Computed values

Crystal, Symmetry, Case, Method, Remark, ΔE_sub [eV]
GaAl2N2As, P3m1, "Zn replacing Al (site 3 of 4), 1/16 substitution", HSE06, doubtful: it includes the strain energy of another functional's geometry, 0.83